transition-state theory on optB88-vdW//r2SCAN+rVV10 gives the reaction Mo(NMe2)4 → C8H23MoN4* + H* (by C-H scission; Mo(NMe2)4 = tetrakis(dimethylamido)molybdenum) at a full inhibitor layer of butanethiol (bound by BuSH → C4H9S* + ½ H2; 5.9 per nm²), less one molecule per cell, on bare Mo(110) (1.54 nm² cell, gas at 10 Pa) (remark: not checked against measurements; a higher saddle may lie on the way; a product has no bond to the surface, and might desorb; an unconfirmed saddle; its electronic state is in doubt; with estimated vibrations) a log10 of the net rate per site in s⁻¹, ignoring competing reactions (150 °C) of -38.1, a log10 of the net rate per site in s⁻¹, ignoring competing reactions (250 °C) of -31.9 and a log10 of the net rate per site in s⁻¹, ignoring competing reactions (350 °C) of -27.6.
transition-state theory on ωB97M-V//r2SCAN+rVV10 predicts that the reaction Mo(CO)6 → Mo(CO)5* + CO at a full inhibitor layer of butylamine (bound by BuNH2 + OH* → C4H10N* + H2O; 3.6 per nm²) on a-Al2O3 slab with 7.2 surface OH per nm² (1.11 nm² slab cell, gas phase at 10 Pa) (remark: not checked against measurements; an unconfirmed saddle; one patch of a glass that a learned potential made; the separated products may be too high; the slab has a lower form; with estimated vibrations) has a log10 of the net rate per site in s⁻¹, ignoring competing reactions (150 °C) of -10.6, a log10 of the net rate per site in s⁻¹, ignoring competing reactions (250 °C) of -8.8 and a log10 of the net rate per site in s⁻¹, ignoring competing reactions (350 °C) of -7.6.
transition-state theory on rev-vdW-DF2//r2SCAN+rVV10 gives the reaction [C5H6O2]H* + Ru(EtCp)2 → [C5H6O2]Ru(EtCp)* + EtCpH (Ru(EtCp)2 = bis(ethylcyclopentadienyl)ruthenium) at a full inhibitor layer of acetylacetone (enol) (bound by Hacac → C5H7O2* + ½ H2; 2.5 per nm²) on bare Ru(0001) surface (1.57 nm² slab cell, gas phase at 10 Pa) (remark: not checked against measurements; the product can fall back, so it assumes a further step that takes 1 s; with estimated vibrations) a log10 of the net rate per site in s⁻¹, ignoring competing reactions (150 °C) of -22.0, a log10 of the net rate per site in s⁻¹, ignoring competing reactions (250 °C) of -20.0 and a log10 of the net rate per site in s⁻¹, ignoring competing reactions (350 °C) of -16.7.
transition-state theory on optB88-vdW//r2SCAN+rVV10 predicts that the reaction NH2* + toluidine → C7H8N* + NH3 (toluidine = p-toluidine) on a-Si3N4 with 4.3 NH2/nm² and 4.3 NH/nm² (1.16 nm² slab cell, gas phase at 10 Pa) (remark: r2SCAN+rVV10 missed its lab check on sticking probabilities; crowded by its periodic images; its edge-sharing tetrahedra may be unusually reactive; one patch of a glass that a learned potential made; the slab has a lower form; with estimated vibrations) has a log10 of the net rate per site in s⁻¹, ignoring competing reactions (150 °C) of -11.5, a log10 of the net rate per site in s⁻¹, ignoring competing reactions (250 °C) of -9.7, a log10 of the net rate per site in s⁻¹, ignoring competing reactions (350 °C) of -8.4 and a log10 of the net rate per site in s⁻¹, ignoring competing reactions (450 °C) of -7.5.
transition-state theory on rev-vdW-DF2//r2SCAN+rVV10 predicts that the reaction O-H* + HfCpCl3 → O-Hf(C5H5)Cl2* + HCl (HfCpCl3 = trichloro(cyclopentadienyl)hafnium) at a full inhibitor layer of bis(dimethylamino)dimethylsilane (bound by SiMe2(NMe2)2 + H* → SiC4H12N* + C2H7N; 1.7 per nm²), less one molecule per cell, on a-HfO2 slab with 6.7 surface OH per nm² (1.19 nm² slab cell, gas phase at 10 Pa) (remark: not checked against measurements; from a constrained structure, not a true saddle; one patch of a glass that a learned potential made; the separated products may be too high; with estimated vibrations) has a log10 of the net rate per site in s⁻¹, ignoring competing reactions (150 °C) of 3.4, a log10 of the net rate per site in s⁻¹, ignoring competing reactions (250 °C) of 2.2 and a log10 of the net rate per site in s⁻¹, ignoring competing reactions (350 °C) of 1.4.
transition-state theory on rev-vdW-DF2//r2SCAN+rVV10 predicts that the reaction imidazole → C3H3N2* + H* (by C-H scission, on the surface's metal atoms) on bare TiN(100) surface (1.16 nm² slab cell, gas phase at 10 Pa) (remark: this method missed its lab check on sticking probabilities; assumes that the H is carried off; its electronic state is in doubt) has a log10 of the net rate per site in s⁻¹, ignoring competing reactions (150 °C) of -0.7, a log10 of the net rate per site in s⁻¹, ignoring competing reactions (250 °C) of -0.5, a log10 of the net rate per site in s⁻¹, ignoring competing reactions (350 °C) of -0.4 and a log10 of the net rate per site in s⁻¹, ignoring competing reactions (450 °C) of -0.3.
transition-state theory on optB88-vdW//r2SCAN+rVV10 predicts that the reaction Ru(tmm)(CO)3 → Ru(tmm)(CO)2* + CO (Ru(tmm)(CO)3 = tricarbonyl(trimethylenemethane)ruthenium) on a-MoO3 with 4.1 OH/nm² (Mo native oxide model) (1.46 nm² slab cell, gas phase at 10 Pa) (remark: r2SCAN+rVV10 missed its lab check on sticking probabilities; a lower path may exist; its electronic state is in doubt; may be too low, as electrons probably enter the slab's coarsely sampled conduction band; one patch of a glass that a learned potential made; with estimated vibrations) has a log10 of the net rate per site in s⁻¹, ignoring competing reactions (150 °C) of -11.5, a log10 of the net rate per site in s⁻¹, ignoring competing reactions (250 °C) of -9.3, a log10 of the net rate per site in s⁻¹, ignoring competing reactions (350 °C) of -7.8 and a log10 of the net rate per site in s⁻¹, ignoring competing reactions (450 °C) of -6.7.
transition-state theory on r2SCAN+rVV10 gives the reaction RuO2(OH)(μ-O)* + H2 → RuHO2(μ-O)* + H2O on methylated amorphous SiO2 (a model of SiOCH), with 2.8 Si-CH3 and 1.4 OH per nm², carrying the product of C-H* + RuO4 → C-(RuO4·H)* (1.45 nm² slab cell, gas phase at 10 Pa) (remark: not checked against measurements; one patch of a glass that a learned potential made; the slab may have a lower form; with estimated vibrations) a log10 of the net rate per site in s⁻¹, ignoring competing reactions (150 °C) of -13.0, a log10 of the net rate per site in s⁻¹, ignoring competing reactions (250 °C) of -10.0, a log10 of the net rate per site in s⁻¹, ignoring competing reactions (350 °C) of -8.0 and a log10 of the net rate per site in s⁻¹, ignoring competing reactions (450 °C) of -6.5.
transition-state theory on rev-vdW-DF2//r2SCAN+rVV10 gives the reaction Mo(PhEt)2 → C16H19Mo* + H* (by C-H scission; Mo(PhEt)2 = bis(ethylbenzene)molybdenum) at a full inhibitor layer of 3-hexyne (bound by hexyne → C6H9* + ½ H2; 3.4 per nm²) on bare W(110) surface (1.48 nm² slab cell, gas phase at 10 Pa) (remark: not checked against measurements; a structure isn't fully relaxed; assumes that the H is carried off; with estimated vibrations) a log10 of the net rate per site in s⁻¹, ignoring competing reactions (150 °C) of -15.2, a log10 of the net rate per site in s⁻¹, ignoring competing reactions (250 °C) of -12.9 and a log10 of the net rate per site in s⁻¹, ignoring competing reactions (350 °C) of -11.3.
transition-state theory on optB88-vdW//r2SCAN+rVV10 gives the reaction O-H* + HfCp(NMe2)3 → O-Hf(C5H5)(NMe2)2* + HNMe2 (HfCp(NMe2)3 = (cyclopentadienyl)tris(dimethylamido)hafnium) on amorphous Si2N2O with 1.7 NH2, 3.4 OH and 3.4 NH per nm² (1.18 nm² cell, gas at 10 Pa) (remark: r2SCAN+rVV10 missed its lab check on sticking probabilities; its edge-sharing tetrahedra may be unusually reactive; one patch of a glass that a learned potential made; the slab has a lower form) a log10 of the net rate per site in s⁻¹, ignoring competing reactions (150 °C) of 4.1, a log10 of the net rate per site in s⁻¹, ignoring competing reactions (250 °C) of 4.1, a log10 of the net rate per site in s⁻¹, ignoring competing reactions (350 °C) of 4.0 and a log10 of the net rate per site in s⁻¹, ignoring competing reactions (450 °C) of 3.8.
transition-state theory on optB88-vdW//r2SCAN+rVV10 predicts that the reaction [C2H6N]* + HfCl4 → Cl* + [C2H6N]HfCl3 at a full inhibitor layer of (dimethylamino)trimethylsilane (bound by SiMe3(NMe2) → SiC3H9* + C2H6N*; 1.3 per nm²) on bare TiSi2 (C54) (001) (1.57 nm² slab cell, gas phase at 10 Pa) (remark: not checked against measurements; from a constrained structure, not a true saddle; the slab has a lower form; the top may be a constrained point on the way into the layer; with estimated vibrations) has a log10 of the net rate per site in s⁻¹, ignoring competing reactions (150 °C) of 1.1, a log10 of the net rate per site in s⁻¹, ignoring competing reactions (250 °C) of 3.9 and a log10 of the net rate per site in s⁻¹, ignoring competing reactions (350 °C) of 3.7.
transition-state theory on rev-vdW-DF2//r2SCAN+rVV10 predicts that the reaction [C4H9S]* + Hf(NEtMe)4 → NEtMe* + [C4H9S]Hf(NEtMe)3* (Hf(NEtMe)4 = tetrakis(ethylmethylamido)hafnium) at a full inhibitor layer of butanethiol (bound by BuSH → C4H9S* + ½ H2; 6.1 per nm²), less one molecule per cell, on bare Cu(111) (1.48 nm² cell, gas at 10 Pa) (remark: not checked against measurements; a higher saddle may lie on the way; a product has no bond to the surface, and might desorb; a surface atom is drawn up, over an unknown barrier; an inhibitor lifts off the surface, over an unknown barrier; an unconfirmed saddle; the product can fall back, so it assumes a further step that takes 1 s; the separated products may be too high; with estimated vibrations) has a log10 of the net rate per site in s⁻¹, ignoring competing reactions (150 °C) of -33.7, a log10 of the net rate per site in s⁻¹, ignoring competing reactions (250 °C) of -30.4 and a log10 of the net rate per site in s⁻¹, ignoring competing reactions (350 °C) of -28.2.